Computed values

According to ωB97M-V/SMD//B3LYP-D4, the first transition state in the aqueous oxidation of the Ga-Sb bond of GaCl2(H2O)-SbH2 (a cluster model of GaSb) by H2O2 (3 further explicit waters, etchant at 1 mol/L, multistep oxidation; at this point: Sb-O forms, O-O breaks and 4 H transfers) (remark: probably too high, as this functional overestimates saddles with a long O-O bond) has a Ga-Sb Wiberg bond order (bond to the leaving group) of 0.92, a charge of the central Ga in Knizia's intrinsic atomic orbital scheme of 0.67 e and a partial charge on the leaving antimony from intrinsic atomic orbital analysis of 0.37 e.
According to ωB97M-V/SMD//B3LYP-D4, the TS1 structure for attack of HF on Ga(OH)2(H2O)-SbH2 (a molecular model of GaSb) leading to Ga–Sb cleavage in water (3 further explicit waters, etchant at 1 mol/L, a path on which the metal first binds the new group; at this point: Ga-F forms, Ga-O breaks and 3 H transfers) has a Ga-Sb Wiberg bond order (bond to the leaving group) of 0.97, a charge of the central Ga in Knizia's intrinsic atomic orbital scheme of 0.96 e, a partial charge on the leaving antimony from intrinsic atomic orbital analysis of 0.12 e and a WBI(Ga–F, forming) of 0.22.